DFT results

formula, space group, method, result, lab value
barium disulfide, "C2/c, no. 15", DFT (r2SCAN), mass density 3.74 g/cm^3; energy above the convex hull of competing phases -8 meV per atom; atomisation energy per atom 4.32 eV atom⁻¹, "density 3.84 g/cm³ (YbS2 type, single crystal, X-ray density, X-ray diffraction)"
Sr3TlN, Pm-3m, DFT (r2SCAN), E_form -0.60 eV atom⁻¹, -